First-principles data

Q: What does ωB97M-V//PBE0-D3(BJ) give for the gas-phase reaction WOI3 → WI3 + O (remark: not checked against measurements)?
A: The reaction enthalpy at 298 K is 660.7 kJ/mol.

Q: What does LAK on r2SCAN geometries give for a Zn atom (bonded to 4 O at 1.92 to 2.02 Å) in amorphous Ga-Zn oxide (Ga:Zn = 1:1) (defect-free, quenched sample 1) (remark: such values missed their lab check; a learned potential made the glass)?
A: The quadrupole coupling C_Q of ⁶⁷Zn is 11.2 MHz.

Q: What does vdW-DF2 give for C₂H₄ adsorbate on a clean CoSi₂(111) substrate ending in a Si/Co/Si trilayer (coverage 0.91 per nm², intact) (remark: distant slab atoms move, so it may depend on the cell's size)?
A: The shortest bond from adsorbate C to surface Si is 1.97 Å.

Q: What does r2SCAN + transition-state theory give for interstitial hydrogen in amorphous gallium zinc oxide (Ga:Zn = 1:5) (150-atom sample no. 2) (remark: a learned potential made the glass; the activation energy is too high, to judge by measurements)?
A: The activation energy of the defect's diffusivity (charge +1, 100 to 400 °C) is 1.16 eV and the log10 of the diffusivity's Arrhenius prefactor in cm²/s (charge +1, 100 to 400 °C) is -1.6.

Task: estimate the PBE0-D3(BJ) result for the gas-phase reaction Zr(OMe)4(NH3) → Zr(OMe)4 + NH3.
Answer: Zr-N distance to the leaving ligand in the reactant 2.458 Å, total Wiberg-Mayer bond order to the leaving ligand 0.28, relaxed force constant of the bond that breaks 73 N/m, Bader charge on the leaving ligand in the reactant 0.07 e and electronic dissociation energy to unrelaxed fragments 94 kJ/mol

Q: What does DD-r2SCAN give for the Si self-interstitial (Siᵢ) in beta-silicon nitride (net spin 0 μB at charge +2 and 1 μB at charge +1) (remark: such values missed their lab check)?
A: The vertical emission energy if radiative (electron capture at charge +2) is 3.52 eV, the vertical photoionization energy (electron release from charge +1) is 5.05 eV, the vertical emission energy if radiative (hole capture at charge +1) is 1.90 eV and the vertical photoionization energy (hole release from charge +2) is 3.43 eV.

Task: estimate the DFT (r2SCAN) result for an W atom inserted into amorphous W₄N (relaxed from the largest voids, mean over sites) (remark: a learned potential made the glass).
Answer: Bader charge of W (at rest) 0.47 e, Bader volume of W (at rest) 14.7 Å³, magnetic moment of W (at rest) 0.0 μB and distance from W to its nearest atom (at rest) 2.06 Å

Task: estimate the ωB97M(2)//PBE0-D3(BJ) result for the gas-phase reaction Al(N(CH3)2)2(acac) → Al(CH3C(O)CHC(CH2)O)(N(CH3)2) + HN(CH3)2 (acac: acetylacetonate) (remark: the same calculation in ωB97M-V missed its lab check on main-group barriers; the saddle lies below the separated products).
Answer: activation enthalpy at 298 K (one step) 125.7 kJ/mol

Q: What does rev-vdW-DF2 give for RuCl(CO)* → RuCl* + CO* on Al-terminated RuAl(100)?
A: The Ru-C distance in the transition state (breaking bond) is 2.83 Å, the magnitude of the transition state's imaginary frequency (rigid slab) is 118 cm-1, the net Bader charge on the adsorbate in the transition state is -2.88 e and the zero-point correction to the forward barrier is -0.03 eV.

Q: What does ωB97M-V/C-PCM//B3LYP-D4 give for NH₂OH-induced Ga-O bond rupture in the Ga(OH)₂(H₂O)-OGa(OH)₂(H₂O) cluster model of Ga₂O₃ in aqueous media with the reagent's O as the donor atom (3 further explicit waters, etchant at 1 mol/L, a path on which the metal first binds the new group) (remark: this method missed its lab check; the metal has fewer neighbors than in many solids, so may react far more easily than its film; the metal may hold too few waters; ωB97M-V's barriers on metals are below measured ones; forms with a further bridge, which can be much lower, were left out)?
A: The Gibbs energy barrier at 25 °C (largest rise from the reactants or any minimum reached first) is 44.0 kJ/mol and the log10 of the Eyring rate per bond in s⁻¹ (25 °C, 1 mol/L of etchant) is 5.1.

Q: What does DFT (r2SCAN) give for a P-on-Si substitution adjacent to interstitial H (P_{Si}–Hᵢ) in 4H-silicon carbide in P6₃mc (on the quasi-cubic site of Si, net spin 0 μB at charge +2 and 1 μB at charge +1, in a metastable form at charge +1) (remark: one charge is never the lowest (negative U); it has rearranged away from the named sites; the pair isn't bound at some charges; one vibration describes it poorly; from an extrapolated curve; such barriers missed their lab check, and real ones can be far lower)?
A: The classical capture barrier from the configuration-coordinate curves (electron capture at charge +2) is 0.01 eV, the Marcus capture barrier (electron capture at charge +2) is 0.00 eV and the Marcus capture barrier (hole capture at charge +1) is 0.22 eV.

Q: What does PBE0-D3(BJ)/SMD//B3LYP-D4 with no outer waters give for the aqueous conversion of [WO2(C2H4O2)2(OH)2] (distorted octahedral, singlet, ligand bound by 2 carboxyl O, protonated at carboxyl O ×2) to [WO2(C2H3O2)(C2H4O2)(OH)] (octahedral, singlet, ligand bound by 3 carboxyl O, protonated at carboxyl O) (balanced by liquid water; ligand, in any protonation state: acetate) (remark: not checked against measurements)?
A: The standard Gibbs energy change at 25 °C is 7.8 kJ/mol.

Q: What does ωB97M-V//ωB97X-D3(BJ) give for gaseous BuPO3H2 (name: butylphosphonic acid)?
A: The vertical ionization energy is 10.68 eV.

Q: What does transition-state theory on optB88-vdW//r2SCAN+rVV10 give for the reaction O-[C3H9Si]* + MoCl5 → O-MoCl4* + [C3H9Si]Cl at a full inhibitor layer of (dimethylamino)trimethylsilane (bound by SiMe3(NMe2) + H* → SiC3H9* + C2H7N; 3.4 per nm²) on amorphous TiO2 with 4.1 OH per nm² (1.46 nm² cell, gas at 10 Pa) (remark: not checked against measurements; a surface atom is drawn up, over an unknown barrier; an unconfirmed saddle; one patch of a glass that a learned potential made; other bonds change too; with estimated vibrations)?
A: The Arrhenius activation energy of the reaction from the adsorbed state (400 °C) is 0.95 eV, the log10 of the rate constant of the reaction from the adsorbed state in s⁻¹ (400 °C) is 4.4, the log10 of the reverse rate constant in s⁻¹ (400 °C) is 7.8 and the log10 of the reaction probability per collision (400 °C) is -7.9.

Task: estimate the scalar-relativistic LDA result for a free pair of neutral sulfur and yttrium atoms (lowest electronic state found, head-on collision, by centre-of-mass energy) (remark: not checked against measurements).
Answer: distance of closest approach (at 1 eV) 1.679 Å, distance of closest approach (at 3 eV) 1.631 Å, distance of closest approach (at 10 eV) 1.507 Å, distance of closest approach (at 30 eV) 1.305 Å, distance of closest approach (at 100 eV) 1.035 Å and distance of closest approach (at 300 eV) 0.778 Å

Q: What does DFT (r2SCAN) give for an In atom (bonded to 6 O; to 5 O without the defect; 3.63 Å from the defect) at an O vacancy holding one H (charge +1; as H on metal; the missing O was bonded to 1 In, 1 Ga and 1 Zn; nearest metals Ga at 1.7 Å, Zn at 2.1 Å, In at 2.1 Å, In at 3.6 Å and In at 3.8 Å) in amorphous In-Ga-Zn oxide (In:Ga:Zn = 2:1:1) (remark: not checked against measurements; a learned potential made the glass; without the cell's charged background, about 0.2 eV higher per unit of positive charge; with the core hole its sign may differ)?
A: The initial-state In 1s binding-energy shift (relative to its element's mean in the defect-free film) is 0.05 eV and the initial-state In 1s binding-energy shift (relative to the same atom without the defect) is 0.19 eV.

Q: What does HSE06 (relaxed in HSE06) give for interstitial O in amorphous In-Ga-Zn oxide (In:Ga:Zn = 1:2:1) (at a site where it rests at charge 0 as a peroxide ion, with O bonded to Ga at 1.89 Å, Zn at 2.09 Å, and O bonded to Zn at 2.03 Å, In at 2.16 Å) (remark: a learned potential made the glass; not checked against measurements, and a related check on crystals missed; one site in one model)?
A: The transition level above valence band (0/-2) is 1.79 eV.

Task: estimate the r2SCAN (VASP) result for Ti on Ga's site at the coherent twin boundary on (111) in GaAs in F-43m (a rotation twin, charge +1).
Answer: Bader charge of Ti (on the site nearest the fault plane) 1.5 e, shortest Ti-As distance (on the site nearest the fault plane) 2.468 Å, displacement of Ti off its site (on the site nearest the fault plane) 0.02 Å, Bader charge of Ti (far from the fault) 1.5 e, shortest Ti-As distance (far from the fault) 2.477 Å and displacement of Ti off its site (far from the fault) 0.00 Å

Task: estimate the rev-vdW-DF2 result for Si-precovered Rh(211) (23.4 Si per nm²) with adsorbed SiCl (1.07 nm² cell) (remark: the surface itself rearranges; the layer rearranges into a lower form than its reference; an adsorbed state may be short-lived).
Answer: net Bader charge on the adsorbate -0.01 e, work function change on adsorption 0.17 eV and highest harmonic wavenumber of the adsorbate 515 cm-1

Task: estimate the r2SCAN+rVV10//rev-vdW-DF2 result for CH2C(CH2)NH adsorbed on Ni/Si-terminated NiSi(010) (axes b < a < c) (remark: the same calculation in rev-vdW-DF2 missed its lab check).
Answer: formation energy (against CH4(g), NH3(g) and H2(g)) 1.75 eV

Task: estimate the DFT (PBEsol) result for Ruddlesden-Popper-type Ba₃Ti₂O₇ (stress-free, space group Fmm2, the ideal Ruddlesden-Popper cell's axes a ≤ b) (remark: not checked against measurements).
Answer: mean bond angle at the anions that join octahedra 175.4 degrees and largest deviation of a cell angle from 90° 0.1 degrees

Task: estimate the rev-vdW-DF2//r2SCAN+rVV10 result for the reaction O-Hf(C5H5)(NMe2)2* + H2O → O-Hf(C5H5)(NMe2)(OH)* + HNMe2 (co-reactant's ligand exchange; following O-H* + HfCp(NMe2)3 → O-Hf(C5H5)(NMe2)2* + HNMe2; the grafted Hf is bonded to two O of the surface) on hydroxylated (1̄11) surface of monoclinic ZrO₂, bearing 4.5 bridging OH groups per square nanometre (1.33 nm² cell) (remark: not checked against measurements).
Answer: adsorption energy before reaction (negative if bound) -1.09 eV, reaction energy (from the separated reactants to the separated products) -0.46 eV, reaction energy (from the separated reactants to the separated products, at the best site found) -1.51 eV, reaction energy (from the separated reactants to the adsorbed products, before desorption) -1.32 eV and desorption energy of the gaseous product 0.86 eV

Task: estimate the detailed balance with unit sticking on optB88-vdW//rev-vdW-DF2 result for SiCl₄/δ-Ni₂Si(100) (Ni-terminated, axes b < a < c) (remark: the same calculation in rev-vdW-DF2 missed its lab check on binding energies).
Answer: log10 of the desorption rate constant in s⁻¹ (200 °C) 6.4, log10 of the desorption rate constant in s⁻¹ (300 °C) 8.0 and log10 of the desorption rate constant in s⁻¹ (400 °C) 9.1

Q: What does scalar-relativistic LDA give for a free pair of neutral sulfur and mercury atoms (lowest electronic state found, relative to the separate atoms) (remark: not checked against measurements)?
A: The interaction energy (2.2 Å apart) is -1.341 eV and the interaction energy (2.4 Å apart) is -1.106 eV.